DFT results

| Compound | Space group | Case | Method | Remark | Result |
|---|---|---|---|---|---|
| Au2CaIn | P63/mmc | (10-10) surface plane, 12.2 Å thin film | DFT-PBEsol | - | theoretical band gap 0.00 eV |
| CaO4 | P2/m | (110) surface plane, 9.1 Å thin film | DFT-PBEsol | - | work function 5.09 eV |
| AsSc2Te | R-3m | - | DFT-PBEsol | - | formation energy -1.37 eV per atom |
| Mg2Pb3Se3Te2 | Imm2 | - | DFT (r2SCAN) | - | lattice constant a 4.254 Å; lattice constant b 6.155 Å; lattice constant c 21.62 Å; density 6.820 g/cm³; mean distance to the nearest neighbour 2.923 Å; mean distance from Te to its 6 nearest neighbours 3.120 Å |
| Al3As2P | I-4m2 | neutral H interstitial defect (H_i), periodic cell with 30 atoms | DFT (r2SCAN) | - | net spin moment of the cell 1.002 μB; largest spin moment on one atom 0.112 μB; median energy of the optical transitions 4.802 eV |
| Ge11Si2Sn3 | P3m1 | neutral vacancy on the Ge sublattice (V_Ge) (site 6 of 11), periodic cell with 48 atoms | DFT (r2SCAN) | doubtful | net spin moment of the cell 0.325 μB; largest spin moment on one atom 0.035 μB |
| Cl5CsKNi | Imm2 | - | DFT (LDA) | - | largest spin moment on one atom 0.600 μB |
| Bi2O6SrZr | R3 | - | TASK | - | theoretical band gap 4.43 eV |
| In3Ga2AlSb6 | P-4m2 | Pb substituting for In (site 2 of 2), 1 in 6 | hybrid DFT (HSE06) | - | theoretical gap between filled and empty levels 0.000 eV |
| Ca2LuO6Sb | R-3 | (11-20) surface plane, 11.4 Å thin film | hybrid DFT (HSE06) | - | ionization energy 6.65 eV |
| Mg3OSn2Sr3 | P1 | - | MS-PBEl | doubtful: it includes the strain energy of another functional's geometry | energy of mixing from Sr6Sn2O and Mg6Sn2O in the P-3m1 structure -21.89 meV/atom |
| Cd8S7Se | Pmm2 | neutral Cd interstitial, 32-atom cell, from the pure elements | mBEEF | doubtful: it includes the strain energy of another functional's geometry | formation energy 3.21 eV |